{"formula": "AsCuO₄Pb", "sg": "No. 2", "case": "(110)-oriented surface", "xc": "r2SCAN+U", "γ_surf [J m-2]": 0.34}
{"formula": "Ag₄Mn₃O₈", "sg": "No. 155", "case": "(112̄0)-oriented surface", "xc": "r2SCAN+U", "remark": "may be polar", "γ_surf [J m-2]": 1.05}
{"formula": "Ba3Bi2NbO9", "sg": "C2/m", "case": "(100) surface", "xc": "r2SCAN+rVV10", "γ_surf [J m-2]": 0.66}
{"formula": "Hg₃Te₄Zn", "sg": "No. 121", "case": "(110)-oriented surface", "xc": "r2SCAN meta-GGA", "γ_surf [J m-2]": 0.19}
{"formula": "9M-BaIrO₃", "case": "(110)-oriented surface", "xc": "r2SCAN meta-GGA", "γ_surf [J m-2]": 0.96}
{"formula": "TlBS2", "sg": "R-3m", "case": "(0001) surface", "xc": "r2SCAN+rVV10", "γ_surf [J m-2]": 0.25}
{"formula": "InNi₃", "sg": "No. 194", "case": "(213̄0)-oriented surface", "xc": "r2SCAN meta-GGA", "γ_surf [J m-2]": 1.54}
{"formula": "CaCu₃Mn₂O₁₂Ru₂", "sg": "No. 201", "case": "(111)-oriented surface", "xc": "r2SCAN meta-GGA", "γ_surf [J m-2]": 1.74}